Computed values

Calculations on BrCsF2 [R-3m, no. 166] ((0001) in-plane biaxial strain of +0.75%) with r²SCAN yield a static dielectric constant of 6.8.

Calculations on ruthenium zirconium silicide (Ru3ZrSi2) [P-3m1, no. 164] with r²SCAN yield a polycrystalline longitudinal sound velocity of 6.596 km/s, an isotropic aggregate V_S of 3.445 km/s and a Debye temperature from elastic constants of 476.7 K.